DFT results

## lead cadmium tin selenide (PbCdSn$_2$Se$_4$) in Pmmm
MACE-MPA-0 (machine-learned potential) results
E$_f$: -0.5 eV per atom

## NbRh$_3$In$_2$ intermetallic in P4/mmm
MS-PBEl results
E$_f$: -0.4 eV per atom

## AlBrI2 in Cm
rVV10 results
E$_f$: -1.1 eV per atom

## strontium cadmium oxide (Sr$_2$CdO$_3$) in I4/mmm
HSE results
E$_f$: -2.2 eV per atom

## ZnCu$_2$GeTe$_3$S in Cm
HSE results
E$_f$: -0.3 eV per atom

## WTa$_2$Ge$_2$Si$_4$ in C222
GGA-PBEsol results
E$_f$: -0.4 eV per atom

## calcium aluminum fluoride (CaAlF$_6$) in Fm$\bar{3}$m
RPA@r2SCAN results
E$_f$: -3.3 eV per atom

## barium nickel bromide (BaNiBr$_6$) in R$\bar{3}$m
r²SCAN results
E$_f$: -1.2 eV per atom

## BiZn$_2$SbO$_6$ in R$\bar{3}$
SevenNet-0 (machine-learned potential) results
E$_f$: -1.4 eV per atom

## ZnHf$_4$O$_2$S in P$\bar{6}$m2
GGA-PBEsol results
E$_f$: -1.5 eV per atom

## MgScCuZn intermetallic in F$\bar{4}$3m
RPA@r2SCAN results
E$_f$: -0.2 eV per atom

## ZnCN$_2$ in I$\bar{4}$2d
GGA-PBEsol results
E$_f$: -0.1 eV per atom

## GdInAl$_3$ intermetallic in I4mm
SevenNet-l3i5 (machine-learned potential) results
remark: not the ground state
E$_f$: -0.3 eV per atom

## RbLi5O6 in Imm2, no. 44
HSE results
E$_f$: -1.3 eV per atom

## lanthanum silicide (La$_5$Si) in Cmmm
r²SCAN results
E$_f$: -0.2 eV per atom

## indium aluminum phosphide (InAl$_4$P$_5$) in Imm2
r²SCAN results
E$_f$: -0.7 eV per atom

## magnesium zirconium titanium oxide (Mg$_2$ZrTi$_3$O$_{10}$) in Cm
r²SCAN results
E$_f$: -3.3 eV per atom

## CuSrGe$_2$Si in I4mm
HSE results
remark: doubtful: it includes the strain energy of another functional's geometry
E$_f$: -0.3 eV per atom

## Sr$_2$KO$_6$I in R$\bar{3}$
SevenNet-l3i5+D3(BJ) (machine-learned potential) results
E$_f$: -1.9 eV per atom

## titanium copper gallium nitride (Ti$_4$CuGaN$_2$) in P$\bar{6}$m2
HSE results
remark: doubtful: it includes the strain energy of another functional's geometry
E$_f$: -1.1 eV per atom

## WIrCu in P4/nmm
OFR2 results
remark: doubtful: it includes the strain energy of another functional's geometry
E$_f$: 0.0 eV per atom

## Au$_2$Cs$_6$IBr$_3$ in C2
HSE results
remark: doubtful: it includes the strain energy of another functional's geometry
E$_f$: -1.4 eV per atom

## Ga$_2$CuAuTe$_3$Se in Cm
r²SCAN results
E$_f$: -0.3 eV per atom

## InHf$_4$PC$_2$ in P$\bar{6}$m2
r²SCAN results
E$_f$: -1.0 eV per atom

## TaZrC in P31m
r2SCAN+SOC results
E$_f$: -0.6 eV per atom

## WC-type NbN
RPA@r2SCAN results
remark: doubtful: it includes the strain energy of another functional's geometry
E$_f$: -1.2 eV per atom
measured: NbN (phase not stated): formation enthalpy -59 kcal/mol, or -1.28 eV/atom (298 K)

## Ag$_2$Y$_2$Te$_3$Se in Cm
GGA-PBEsol results
E$_f$: -1.0 eV per atom

## AlAgSeTe in I2$_1$2$_1$2$_1$
SOGGA results
remark: doubtful: it includes the strain energy of another functional's geometry
E$_f$: -0.3 eV per atom

## ZrTaPd10 in C2/m
PET-OMat-S (machine-learned potential) results
E$_f$: -0.5 eV per atom

## Ti$_3$Zn$_2$Ga intermetallic in Cmmm
SOGGA results
E$_f$: -0.3 eV per atom

## SrTi2C2 in I4/mmm
GGA-PBEsol results
E$_f$: -0.2 eV per atom

## Ga$_2$SrSe$_2$Te$_2$ in Cccm
r2SCAN+SOC results
E$_f$: -1.0 eV per atom